At the optPBE-vdW level, CoFe3Ni2Pt2 (space group #47) (remark: doubtful: it includes the strain energy of another functional's geometry) shows an E_f of -0.12 eV atom⁻¹.